{"compound": "corundum (alumina)", "system": "La–La complex (La(Al)–La(Al)), charge -1, spin 1/2, about C1 symmetry, nucleus: O with 3 Al at 1.79 to 1.98 Å and 1 La at 2.20 Å, 2.2 Å from the atom with the most spin", "method": "hybrid DFT (HSE06)", "¹⁷O A-tensor eigenvalue of smallest magnitude [MHz]": -37.9, "intermediate-magnitude principal value of the ¹⁷O hyperfine tensor [MHz]": -38.4, "¹⁷O HFC principal value A_ii (greatest in magnitude) [MHz]": -56.7, "core spin-polarisation contribution to A_iso(¹⁷O) [MHz]": 3.77}
{"compound": "MoBr₄* → MoBr₃* + Br* on the Si-terminated (10-11) surface of hexagonal MoSi₂", "method": "r2SCAN+rVV10//rev-vdW-DF2", "remark": "the same calculation in rev-vdW-DF2 missed its lab check; the surface itself rearranges; it probably has a faster way to split", "transition-state energy relative to the adsorbed reactant [eV]": 0.15, "saddle-point energy with respect to the gaseous reactant [eV]": -3.15}